AlTaWO7 in Pnna, orthorhombic / r2SCAN+rVV10 / formation enthalpy: -2.83 eV atom⁻¹
La3ScGe3 in R3c / DFT-r2SCAN / volumetric mass density: 5.93 g cm⁻³ / energy relative to the most stable decomposition products: 69 meV per atom / atomisation energy per atom: 4.82 eV atom⁻¹ / density of states at the Fermi level: 0.03 per eV per atom